| formula | space group | functional | result |
|---|---|---|---|
| lithium barium zirconium sulfide Li2Ba2ZrS5 | C2/m, #12 | PET-OMat-S (machine-learned potential) | G_Hill 24.80 GPa; E_VRH 61.85 GPa; νH 0.247; longitudinal acoustic velocity (polycrystalline average) 4.423 km/s; transverse sound velocity vt of the polycrystalline aggregate 2.564 km/s; θD^el 294.6 K |
| RbLiH2Cl4 | I222 | r²SCAN | G_Hill 6.56 GPa; E_VRH 17.25 GPa; νH 0.314; longitudinal acoustic velocity (polycrystalline average) 3.351 km/s; transverse sound velocity vt of the polycrystalline aggregate 1.743 km/s; θD^el 205.1 K |
| YScInAl intermetallic | F-43m, #216 | MACE-MPA-0 (machine-learned potential) | G_Hill 22.85 GPa; E_VRH 61.04 GPa; elastic stiffness coefficient c11 72.58 GPa; elastic stiffness coefficient c12 56.77 GPa; elastic stiffness coefficient c44 44.83 GPa; νH 0.336 |
| ordered Hf0.25Zr0.25Ti0.5SSe | C2/m, #12 | rVV10 | G_Hill 23.46 GPa; E_VRH 58.26 GPa; highest phonon frequency at q = 0 for the cell used in the calculation 315.1 1/cm; νH 0.242 |